DFT results

r2SCAN meta-GGA gives Al4GeO8 (001) (C2/m, no. 12) (15.2 Å film) a computed band gap of 2.47 eV.
PET-OMat-S+D3(BJ) (machine-learned potential) predicts that InAlPBi (Cm, no. 8) has a bulk modulus of 51 GPa.
DFT (PBE) predicts that B1 potassium fluoride (001) (21.3 Å film) (remark: doubtful: it includes the strain energy of another functional's geometry) has a surface energy of 0.15 J/m².
DFT (PBE) predicts that chromium incorporated on the iron sublattice in V6FeNi (Pm-3, no. 200) (1 in 4) has a substitution energy of 0.73 eV.
PBE0@PBE predicts that the (11-20) surface of BaMg2P2 (P-3m1) (13.2 Å film) has a computed band gap of 2.77 eV.
DFT (PBE) gives ScAlGa6O12 (P1, no. 1) a shear modulus (Hill average) of 55.31 GPa, a Young's modulus (Hill average) of 147.7 GPa, a highest zone-centre vibration of the computed cell of 730.3 cm⁻¹ and a hole mass (harmonic mean over directions) of 4.726 m_e.
DFT-LDA gives PtPdGe2 (Pmn21, no. 31) (remark: doubtful: it includes the strain energy of another functional's geometry) an energy of formation of -0.52 eV per atom.
r2SCAN+rVV10 predicts that HfPtSSe3 (Pm, no. 6) (remark: doubtful: so small a gap may close between the k-points) has a computed band gap of 0.09 eV.
DFT (PBE) predicts that a (001) film of LiAg2 (about 14 Å thick ({0001} on the underlying hexagonal axes), with Cd for the outermost Ag) has a work function of 3.82 eV.
DFT (PBEsol) gives indium incorporated on the titanium sublattice in rhombohedral barium titanate (R3m, no. 160) (14.3% In) a lattice constant a of 5.699 Å, a lattice constant c of 6.991 Å, a mean distance from the doped site to its 3 nearest neighbours of 2.141 Å and a change in volume per atom of 1.969 %.
r2SCAN+D3(BJ) gives Ga4Te2SeS (Cm, no. 8) a mean distance from Ga to its 4 nearest neighbours of 2.508 Å.
DFT (PBE) predicts that the (010) surface of CoNiGeSi (Pmn21) (10.6 Å film) has a mean distance to the nearest neighbour of 2.325 Å, a distance between the film's outermost nuclei of 9.887 Å and a shortest distance between two atoms of 2.276 Å.